DFT results

| Formula | Space group | Theory | Result |
|---|---|---|---|
| orthorhombic Ga6CuRu5 | Immm | r²SCAN | elastic constant (C11) 344 GPa; elastic constant (C12) 154 GPa; elastic constant (C13) 131 GPa; elastic constant (C22) 304 GPa; elastic constant (C23) 156 GPa; elastic constant (C33) 337 GPa |
| triclinic Al5Ga4Zn2 | P-1 | r²SCAN | elastic constant (C45) -1.1 GPa; elastic constant (C46) 0.9 GPa; elastic constant (C56) 4.9 GPa |